| Crystal | Symmetry | Method | Result |
|---|---|---|---|
| HfSiTe | P4/nmm | r²SCAN+rVV10 | hyperbolic bandwidth 0.40 eV; metric chroma (C*) 6; lightness L* 66; redness (a*) 2; b* color value (+ yellow, − blue) -6; minimum plasma energy over polarizations 1.27 eV |
| CaCuZnSi<sub>2</sub> | I-4m2 | r²SCAN+rVV10 | charge-current spin polarization P<sub>j</sub> (majority spin positive) 0.0 % |
| LiSCN | Pnma | r²SCAN+rVV10 | density 1.85 g/cm^3; E<sub>hull</sub> (compound itself excluded from the hull) 118 meV per atom; cohesion energy 4.76 eV atom⁻¹ |
| orthorhombic InS | - | an optimally tuned hybrid (PBE-based) | optimally tuned α<sub>SR</sub> 23.2 %; Wannier function spread (tuning orbital) 2.70 Å² |